First-principles data

Compound	Symmetry	System	Functional	Remark	Formation energy [eV]
Ta2W3S5Se5	Cm	neutral W interstitial, 30-atom cell, from the pure elements	PET-OMAD-S (machine-learned potential)	doubtful: it includes the strain energy of another functional's geometry	1.3
CoAsO$_{4}$	Pnc2, No. 30	neutral Co monovacancy, pure-element reservoirs, 48-atom supercell	DFT-PBEsol	-	4.1
YScN2	C2/m	neutral N vacancy (next to 1 Sc and 5 Y), 32-atom cell, from the pure elements	DFT-HSE06	doubtful: it includes the strain energy of another functional's geometry	3.6
Ga$_{5}$In$_{2}$P$_{4}$As$_{3}$	Cm, No. 8	neutral In monovacancy (site 1 of 2), pure-element reservoirs, 28-atom supercell	vdW-DF3-opt1	doubtful: it includes the strain energy of another functional's geometry	3.2
CoZr$_{6}$Se$_{2}$	P31m, No. 157	neutral Zr monovacancy (14-fold site), pure-element reservoirs, 27-atom supercell	GAM	doubtful: it includes the strain energy of another functional's geometry	3.0
RhV$_{3}$Hf$_{2}$	R-3m, No. 166	neutral Rh-on-Hf antisite, pure-element reservoirs, 24-atom supercell	DFT-PBEsol	-	0.8
La$_{5}$GeSe$_{4}$	I4/m, No. 87	neutral interstitial H atom, pure-element reservoirs, 30-atom supercell	DFT (LDA)	doubtful: it includes the strain energy of another functional's geometry	-0.1
BiSb$_{2}$Te$_{4}$	R-3m, No. 166	neutral Sb-on-Te antisite (3-fold site), pure-element reservoirs, 28-atom supercell	MS1	doubtful: it includes the strain energy of another functional's geometry	0.0
Sn$_{4}$Ga$_{2}$In$_{5}$	C2/m, No. 12	neutral Ga monovacancy, pure-element reservoirs, 33-atom supercell	PET-MAD-S 1.6 (machine-learned potential)	-	0.0
Cu$_{5}$Au	Cmmm, No. 65	neutral Cu monovacancy (site 1 of 3), 36-atom host supercell, Au-rich regime	r2SCAN+SOC	doubtful: it includes the strain energy of another functional's geometry	0.7
AlGaNP	P3m1, No. 156	neutral Ga monovacancy, pure-element reservoirs, 36-atom supercell	DFT (LDA)	doubtful: it includes the strain energy of another functional's geometry	3.3
Pb4SSeTe2	R-3m	neutral Pb vacancy (next to 3 Se and 3 Te), 32-atom cell, from the pure elements	DFT-HSE06	doubtful: it includes the strain energy of another functional's geometry	2.6